DFT results

Calculations on the neutral point defect Vac<sub>C</sub> (site 2 of 2) in Nb<sub>5</sub>C<sub>4</sub>N (space group R-3m, No. 166) (40-atom simulation cell, with respect to the elemental phases) with r2SCAN yield a formation energy of 0.50 eV.
With SCAN+rVV10, we obtain for a neutral Te interstitial in BaFeTeO6 (space group P312) (27-atom cell, from the pure elements) (remark: doubtful: it includes the strain energy of another functional's geometry) a formation energy of 3.20 eV.
With HSE06, we obtain for a neutral Se vacancy in Cd2GeSe4 (space group I-42m) (35-atom cell, from the pure elements) a formation energy of 1.97 eV.
Calculations on a neutral Bi vacancy (site 1 of 2) in Bi3InS6 (space group Cmc21) (40-atom cell, from the pure elements) with LDA (remark: doubtful: it includes the strain energy of another functional's geometry) yield a formation energy of 4.09 eV.
Calculations on the neutral point defect Nb<sub>Al</sub> in AlNbO<sub>4</sub> (space group P2/c, No. 13) (48-atom simulation cell, with respect to the elemental phases) with MACE-MPA-0 (machine-learned potential) yield a formation energy of 0.34 eV.
With PET-OMat-S (machine-learned potential), we obtain for the neutral point defect Hf<sub>In</sub> in Hf<sub>4</sub>ZnInN<sub>2</sub> (space group P-6m2, No. 187) (32-atom simulation cell, with respect to the elemental phases) a formation energy of 0.41 eV.
With r2SCAN, we obtain for the neutral point defect Vac<sub>P</sub> in Zr<sub>2</sub>CuP (space group Amm2, No. 38) (28-atom simulation cell, with respect to the elemental phases) a formation energy of 4.99 eV.
With r2SCAN, we obtain for the neutral point defect Vac<sub>Ru</sub> (site 2 of 5) in CrRu<sub>5</sub> (space group Cm, No. 8) (36-atom host supercell, Cr-rich regime) a formation energy of 2.75 eV.
Calculations on the neutral point defect S<sub>Sn</sub> (site 1 of 2) in Sn<sub>2</sub>WMoS<sub>8</sub> (space group P3m1, No. 156) (36-atom simulation cell, with respect to the elemental phases) with HSE06+D3(BJ) (remark: doubtful: it includes the strain energy of another functional's geometry) yield a formation energy of 1.81 eV.
Calculations on a neutral Ir-on-Pt antisite in La8RuIrPt2 (space group P2/m) (24-atom cell, from the pure elements) with optB88-vdW (remark: doubtful: it includes the strain energy of another functional's geometry) yield a formation energy of 0.48 eV.
Calculations on the neutral point defect Vac<sub>Ta</sub> in PdTa<sub>2</sub>Te<sub>6</sub> (space group C2/m, No. 12) (27-atom simulation cell, with respect to the elemental phases) with optB86b-vdW (remark: doubtful: it includes the strain energy of another functional's geometry) yield a formation energy of 2.77 eV.
With PET-OMat-S (machine-learned potential), we obtain for the neutral point defect Pd<sub>Ti</sub> in Ti<sub>6</sub>IrPd (space group Pm-3, No. 200) (32-atom simulation cell, with respect to the elemental phases) a formation energy of -0.52 eV.
Calculations on the neutral point defect Va<sub>O</sub> (site 2 of 4) in MnVP<sub>2</sub>O<sub>8</sub>F<sub>2</sub> (space group P-1, No. 2) (28-atom simulation cell, with respect to the elemental phases) with PBEsol yield a formation energy of 3.13 eV.
With LAK, we obtain for the neutral point defect Ba<sub>Mg</sub> in Ba<sub>2</sub>Mg<sub>3</sub>Al (space group R-3m, No. 166) (24-atom simulation cell, with respect to the elemental phases) (remark: doubtful: it includes the strain energy of another functional's geometry) a formation energy of 0.77 eV.
With SOGGA11, we obtain for a neutral vanadium antisite on the Ni site in V<sub>2</sub>CoNiSi<sub>2</sub> (space group R-3m, No. 166) (24-atom simulation cell, with respect to the elemental phases) (remark: doubtful: it includes the strain energy of another functional's geometry) a formation energy of 0.86 eV.
With MS1, we obtain for the neutral point defect Vac<sub>As</sub> (next to 4 Mg) in CsMg<sub>2</sub>Cd<sub>2</sub>As<sub>3</sub> (space group P4mm, No. 99) (32-atom simulation cell, with respect to the elemental phases) (remark: doubtful: it includes the strain energy of another functional's geometry) a formation energy of 3.21 eV.
Calculations on the neutral point defect Vac<sub>Ce</sub> in CeOsSi<sub>3</sub> (space group I4mm, No. 107) (25-atom simulation cell, with respect to the elemental phases) with mBEEF (remark: doubtful: it includes the strain energy of another functional's geometry) yield a formation energy of 5.01 eV.
With MACE-MPA-0 (machine-learned potential), we obtain for a neutral Zn-on-Pt antisite in PtZn7 (space group Fm-3m) (32-atom cell, Zn-rich) a formation energy of 0.02 eV.
With PET-OMat-S (machine-learned potential), we obtain for the neutral point defect Vac<sub>Ti</sub> in TiTaCr<sub>4</sub> (space group F-43m, No. 216) (24-atom simulation cell, with respect to the elemental phases) a formation energy of 4.67 eV.
With LDA, we obtain for the neutral point defect Vac<sub>Na</sub> (site 1 of 2) in KNa<sub>2</sub>ScI<sub>6</sub> (space group R3, No. 146) (30-atom simulation cell, with respect to the elemental phases) (remark: doubtful: it includes the strain energy of another functional's geometry) a formation energy of 3.48 eV.
Calculations on the neutral point defect Vac<sub>P</sub> (site 1 of 6) in Nb<sub>4</sub>AsP<sub>3</sub> (space group Pm, No. 6) (32-atom simulation cell, with respect to the elemental phases) with r2SCAN yield a formation energy of 4.37 eV.
Calculations on the neutral point defect Pd<sub>Sb</sub> in Pd<sub>3</sub>Sb<sub>2</sub>S<sub>2</sub> (space group I2<sub>1</sub>3, No. 199) (28-atom simulation cell, with respect to the elemental phases) with HSE06 (remark: doubtful: it includes the strain energy of another functional's geometry) yield a formation energy of 0.42 eV.
Calculations on the neutral point defect Vac<sub>Cd</sub> (next to 1 S and 3 Se) in Cd<sub>5</sub>SSe<sub>4</sub> (space group I-4, No. 82) (30-atom simulation cell, with respect to the elemental phases) with MACE-MPA-0 (machine-learned potential) yield a formation energy of 2.15 eV.
With r2SCAN, we obtain for the neutral point defect Mo<sub>Si</sub> (10-fold site) in Mo<sub>3</sub>Si<sub>4</sub> (space group I4/mmm, No. 139) (35-atom host supercell, Mo-rich regime) a formation energy of 1.96 eV.